Simulation summary

r2SCAN on HSE06 geometries predicts that the H_i–H_i complex in rutile titanium dioxide (charge 0, spin 1, about C1 symmetry, nucleus: Ti with 6 O at 1.98 to 2.04 Å, with the most spin) (remark: hardly checked against measurements for such a metal; the orbital term is left out, and may be large; in a test radical the isotropic part was over 25% off the all-electron value) has a dipolar hyperfine constant T for ⁴⁷Ti (A∥ = a_iso + 2T) of 4.24 MHz.